DFT results

a-Fe–Co–Zr–B (82 at.% Fe, 6 at.% Co, 6 at.% Zr and 6 at.% B); r2SCAN (remark: a learned potential made the glass); specific heat capacity in the harmonic approximation at 100 K 0.237 kJ/(kg K); specific heat capacity in the harmonic approximation at 150 K 0.322 kJ/(kg K); specific heat capacity in the harmonic approximation at 200 K 0.367 kJ/(kg K); specific heat capacity in the harmonic approximation at 250 K 0.392 kJ/(kg K); specific heat capacity in the harmonic approximation at 300 K 0.408 kJ/(kg K); specific heat capacity in the harmonic approximation at 400 K 0.425 kJ/(kg K)
melt-quenched amorphous Ga–Sb–Te (15 at.% Ga, 13 at.% Sb and 72 at.% Te); r²SCAN+rVV10 (remark: a learned potential made the glass); specific heat capacity in the harmonic approximation at 500 K 0.209 kJ/(kg K); specific heat capacity in the harmonic approximation at 600 K 0.210 kJ/(kg K)